Calculated properties

Calculations on monoclinic TiO(20-1) grown on delafossite PtCoO2(01-12) with r2SCAN+rVV10 yield a separation work of 3.28 J/m2, a minimum atom–atom distance between film and substrate of 2.10 Å and a contact potential difference of -2.17 eV. With r2SCAN+rVV10, we obtain for tetragonal Nb5Te4(100) grown on hexagonal Zr(10-11) a separation work of 1.66 J/m2, a minimum atom–atom distance between film and substrate of 2.76 Å and a contact potential difference of 0.172 eV. With r2SCAN+rVV10, we obtain for orthorhombic PdF4(100) grown on hexagonal WSe2(0001), lattice match 2 a separation work of 0.833 J/m2, a minimum atom–atom distance between film and substrate of 2.67 Å and an interfacial dipole energy of 5.05 eV. Calculations on hexagonal Ni3N(11-21) grown on tetragonal TiAl3(101) with r2SCAN+rVV10 yield a separation work of 4.16 J/m2, a minimum atom–atom distance between film and substrate of 1.95 Å and a contact potential difference of 0.678 eV. With r2SCAN+rVV10, we obtain for paraelectric BaAl2O4(0001) grown on hexagonal BaAgP(0001) a separation work of 1.17 J/m2, a minimum atom–atom distance between film and substrate of 2.47 Å and an interfacial dipole energy of 1.74 eV. Calculations on R3m ZrCl2(0001) on P-3m1 ZrSe2(0001) with r2SCAN+rVV10 yield a separation work of 0.273 J/m2, a minimum atom–atom distance between film and substrate of 3.36 Å and an interfacial dipole energy of -1.19 eV. Calculations on hexagonal SrPd5(10-10) grown on tetragonal BaMoO4(101), lattice match 2 with r2SCAN+rVV10 (remark: this method failed a lab check: work of separation) yield a separation work of 0.775 J/m2. With r2SCAN+rVV10, we obtain for tetragonal Zr2Si(101) grown on NaTl-type LiGa(100) a separation work of 2.31 J/m2, a minimum atom–atom distance between film and substrate of 2.47 Å and a contact potential difference of -0.453 eV. With r2SCAN+rVV10, we obtain for monoclinic Cu2GeSe3(010) grown on tetragonal AlGaAs2(100) [zincblende (110)] a separation work of 1.61 J/m2, a minimum atom–atom distance between film and substrate of 2.35 Å and an interfacial dipole energy of 0.369 eV. Calculations on tetragonal MnIr(112) grown on bcc W(110) with r2SCAN+rVV10 yield a separation work of 4.74 J/m2, a minimum atom–atom distance between film and substrate of 2.43 Å and a contact potential difference of -0.691 eV. Calculations on Fm-3m Pd(111) on R-3m Ca2PI(10-14), fit 4 with r2SCAN+rVV10 (remark: this method failed a lab check: work of separation) yield a separation work of 1.95 J/m2. With r2SCAN+rVV10, we obtain for hexagonal BN(0001) grown on rhombohedral GaF3(0001) a separation work of 0.106 J/m2, a minimum atom–atom distance between film and substrate of 2.64 Å and an interfacial dipole energy of -0.0960 eV. Calculations on tetragonal AlInP2(112) [zincblende (110)] grown on tetragonal ZnF2(100) with r2SCAN+rVV10 yield a separation work of 1.21 J/m2, a minimum atom–atom distance between film and substrate of 1.77 Å and an interfacial dipole energy of -0.108 eV. Calculations on hexagonal Mg(10-11) grown on cubic CdS(110), lattice match 3 with r2SCAN+rVV10 (remark: this method failed a lab check: work of separation) yield a separation work of 1.08 J/m2. With r2SCAN+rVV10, we obtain for MAX-phase Ti2AlN(0001) grown on palmierite-type Ba3V2O8(0001) (remark: this method failed a lab check: work of separation) a separation work of 1.30 J/m2. Calculations on Pm-3m MgAg(100) on Pna21 MgSiN2(100) with r2SCAN+rVV10 (remark: this method failed a lab check: work of separation) yield a separation work of 1.54 J/m2.